First-principles data

r2SCAN ΔSCF on r2SCAN+rVV10 geometries predicts that a C atom (in C13H17HfO; bonded to 3 H and O) of the adsorbed product of the step O-H* + Hf(MeCp)2Me(OMe) → O-Hf(MeCp)2(OMe)* + CH4 on α-cristobalite SiO2(101) with 4.9 single silanols per nm² (coverage 0.61 per nm²) (remark: its lab check passed, but had no case like this; the product may have lower forms) has a C 1s core-electron binding energy (CEBE) from the adsorbate-free substrate's vacuum level on a scale anchored to one measured line of 292.00 eV.